Calculated properties

When GdNb$_2$Fe$_{10}$ [Immm] is calculated with PBE+U, the max. atomic spin moment m$_s$ is 7.040 μB.